Simulation summary

KLiGeCl6 (space group F-43m, #216); mTASK (remark: doubtful); hole effective mass (harmonic mean over directions): 1.631 m0
Fr2MoOBr5 (space group I4mm, #107); r²SCAN; hole effective mass (harmonic mean over directions): 2.623 m0; largest local magnetic moment (spin contribution): 0.474 μ_B